Simulation summary

(-111) facet of monoclinic HfO2 hydroxylated to 2.3 terminal and 2.3 bridging OH sites per nm², band of the Hf-O stretch of OH bonded to Hf (mixed with the torsion of OH bonded to Hf; 3 modes per cell) at the reacting site before the step O-H* + HfI4 → O-HfI3* + HI, slab model with a cell area of 1.3 nm² / rev-vdW-DF2 (remark: not checked against measurements; less sure, as it couples to atoms that were held) / infrared intensity per cell for polarization perpendicular to the surface 110 km/mol
the aqueous cleavage of the Si-O bond of Si(OH)2F-OSi(OH)3 (a cluster model of SiO2) by HF2⁻, 6 further explicit waters, etchant at 1 mol/L, associative path / ωB97M-V/SMD//B3LYP-D4 (remark: this method missed its lab check) / largest free energy barrier at 25 °C measured from the reactants or any preceding minimum 34.7 kJ mol⁻¹ / log10 of the per-bond transition state theory rate in s⁻¹ at 25 °C in 1 M etchant 6.7 / log k2 (Eyring, per bond, k2 in M⁻¹ s⁻¹, 25 °C, infinite dilution) 7.1
non-crystalline SiO2 bearing 4.1 surface OH groups per nm², reaction O-H* + O-Al(acac)2* → (O)2Al(acac)* + Hacac (later ligand exchange; following O-H* + Al(acac)3 → O-Al(acac)2* + Hacac; the grafted Al is bonded to one O of the surface), computational cell spanning 1.45 nm^2 / HSE06-D3(BJ)//r2SCAN+rVV10 (remark: not checked against measurements; one patch of a glass that a learned potential made) / reaction energy, separated-product limit, at the best site found 1.69 eV
isolated (11-20)-oriented La2O3 film with 8 cation layers, taken from the hexagonal P-3m1 structure, 2 adsorbed H2O per face per 41 Å² surface unit cell, indices based on a 3.9 × 3.9 × 6.1 Å unit cell / one-shot HSE06 on r2SCAN+rVV10 orbitals and geometries (remark: not checked against measurements; sensitive to the arrangement of H; the k-mesh can miss a band edge) / ionisation energy (mean of both faces) 5.58 eV / χ (mean of both faces) 0.80 eV / calculated bandgap energy (counting any surface states) 4.8 eV
reaction Si2Cl6* → SiCl2SiCl3* + Cl* on Si-terminated PtSi(011) (axes b < a < c) precovered with 3.8 CH2CHCH2 per nm², periodic surface cell of 1.58 square nanometres / r2SCAN+rVV10//rev-vdW-DF2 (remark: the same calculation in rev-vdW-DF2 missed its lab check on clean surfaces' barriers; the barrier may be too high, as the path starts above the reactants' lowest state; the barrier may be too low, as DFT didn't follow the whole path) / ETS − EIS, with the adsorbed reactant as initial state 1.48 eV / energy of the activated complex relative to the reactant in the gas phase 0.82 eV
BN (F-43m), Fe at an interstitial site, q = +1, 1 unpaired spin, defect density 1e20 cm⁻³, without phonon-carrier scattering / r2SCAN + T-matrix and Boltzmann transport (remark: this method missed its lab check on dopants that give free carriers; the defect's scattering is probably a little low; leaves out scattering by the defect's spin or reorientation; rough, as an atom is too loosely held to be harmonic) / phononic thermal conductivity kph at 200 K 130 W/m·K / phononic thermal conductivity kph at 400 K 160 W/m·K / phononic thermal conductivity kph at 600 K 162 W/m·K
antipolar orthorhombic (Pbca) Hf0.75Zr0.25O2 doped with 6.25 cat.% Gd, charge-compensated by oxygen vacancies on 1.56% of the O sites, stress-free, Hf23Zr7Gd2O63 SQS supercell, one configuration / DFT-r2SCAN (remark: not checked against measurements) / shortest cell edge in the pseudocubic setting 5.051 Å / intermediate edge length of the pseudocubic cell 5.098 Å / long-axis lattice parameter of the pseudocubic cell 5.259 Å
Ge(100)-(2×1), with one H on each dimer atom, after replacing 3.1 H per nm² by Cl, 1.28 nm² cell / RPBE//r2SCAN+rVV10 (remark: r2SCAN+rVV10 missed its lab check on level shifts) / modification-induced vacuum level shift, measured against the potential deep inside the slab 1.00 eV
bare zinc-blende ZnS(110), etch step CHF3(g) → CHF2 (on 1 S) + F (on 1 Zn) (CHF3 breaking its C-F bond), 1.22 nm² cell / transition-state theory on ωB97M-V//r2SCAN+rVV10 (remark: not checked against measurements) / log10 of the rate in s⁻¹ at which a free site reacts over the barrier with the gas at 1 Torr, 25 °C -24.6 / log10 of the rate in s⁻¹ at which a free site reacts over the barrier with the gas at 1 Torr, 250 °C -13.3 / log10 of the rate in s⁻¹ at which a free site reacts over the barrier with the gas at 1 Torr, 600 °C -7.0 / log10 of the surface reaction rate constant in s⁻¹ at 25 °C, from the adsorbed state -19.5 / log10 of the surface reaction rate constant in s⁻¹ at 250 °C, from the adsorbed state -6.1 / log10 of the surface reaction rate constant in s⁻¹ at 600 °C, from the adsorbed state 1.0
2H-AlN, defect pair of a Ti dopant on an Al site and a Li dopant on an Al site, charge +1, spin 1, about C1 symmetry, nucleus: N with 3 Al at 1.89 to 1.92 Å and 1 Li at 2.16 Å, with the most spin / DFT-HSE06 (remark: the ground state is unsure) / spin-up minus spin-down p occupation in the atom's PAW sphere 0.494 electrons
5-fold site of α-AlF3(01-12), reaction Al* + 3 F* + 3 CH3SH(g) → Al vacancy + Al(SCH3)3(g) + 3 HF(g) at a top Al atom (originally bonded to 5 F), in-plane supercell area: 1.92 nm2 / HSE06-D3(BJ)//r2SCAN+rVV10 (remark: r2SCAN+rVV10 missed its lab check on which materials etch) / ΔE_rxn per atom removed (overall reaction) 7.18 eV
inward hopping of O at the Al termination of NiAl(100), initial state: most stable surface site, final state: most stable subsurface site down to 2.15 Å, moving atom: the most weakly adsorbed of 3 O per cell (4.5 nm⁻²), others remain adsorbed / rev-vdW-DF2 (remark: not checked against measurements; the layer reconstructs the surface, and other reconstructions may be lower; the saddle leads to a state with a displaced host atom) / ν0(300 °C) 7.1e+12 s⁻¹
Si dangling bond (backed by two Si and one Ge) with B in place of the Si near the interface of HfO2/SiO2 on Si0.75Ge0.25(001) strained to Si, 0.5 Å into Si0.75Ge0.25 from interface 1 (top (001) face of Si0.75Ge0.25, in contact with SiO2) / HISS (remark: one site in one model; shallow levels aren't counted) / stable charge state q at EF = EV (Si0.75Ge0.25) 0.00 e / stable charge state at the CBM of Si0.75Ge0.25 -1 e
the product complex of the gas-phase ligand exchange AlH(CH3)2 + BBr3 → AlH(CH3)Br + BBr2CH3, singlet / ωB97X-D3(BJ) / B–C distance (bond formed in the reaction) 1.57 Å / MBO(B–C) for the bond formed during the reaction 1.29
amorphous oxide of In and Zn in the atomic ratio 1:2, O atom (bonded to 4 Zn; 2.00 Å from the defect) at interstitial H (charge -1; as a hydroxyl; nearest metals Zn at 2.2 Å, In at 2.5 Å, Zn at 2.5 Å, Zn at 2.6 Å and Zn at 2.7 Å) / LAK on r2SCAN geometries (remark: such values missed their lab check; a learned potential made the glass; it may ionize in a larger cell; metals trap two of the electrons, and in HSE06 such forms are almost never as stable as charge +1; includes a lasting rearrangement of the glass) / oxygen-17 quadrupolar coupling C_Q -2.97 MHz
lattice diffusion of Ir in fcc Rh / RPBE (remark: the same calculation in r2SCAN missed its lab check) / diffusion activation energy Q, including any defect formation 3.78 eV